compound  space group  system  functional  remark  result
BeCdSSe  P3m1  (11-20) surface, 9.5 Å film  mTASK  -  CBM depth below vacuum 2.29 eV
Gd2AgZn  P4/mmm, no. 123  -  HISS  -  calculated energy gap 0.00 eV
Cs2TaBr4I2  I4/mmm, no. 139  -  r²SCAN-L  doubtful: a missing or small moment may come from starting with too little spin, or none  DOS within ~0.4 eV of EF 0.787 states/eV per atom
V6Mo  R-3  (11-20) surface, 5.6 Å film  vdW-DF-cx  -  DOS within ~0.2 eV of EF 1.662 states/eV per atom
(110)-oriented Mn2FeGa surface  Fm-3m, no. 225  film thickness 4.1 Å  HSE06  doubtful  E_vac − EF 4.20 eV
HfFe4Al  F-43m, no. 216  Zr_Hf, on 1 of 4 sublattice sites  r2SCAN  -  DOS within ~0.4 eV of EF 0.735 states/eV per atom; spin polarization P close to the Fermi level -21.83 %; total magnetization of the cell 29.69 Bohr magnetons; maximum local spin moment 2.256 Bohr magnetons
In7P3As4  Imm2, no. 44  neutral Cu_i, simulation box of 28 atoms  PBEsol  -  calculated HOMO-LUMO energy gap ΔEHL 0.000 eV
(11-20)-oriented Mo3RuCo2Si3 surface  P3m1, no. 156  film thickness 5.9 Å  r2SCAN  -  DOS within ~0.2 eV of EF 0.659 states/eV per atom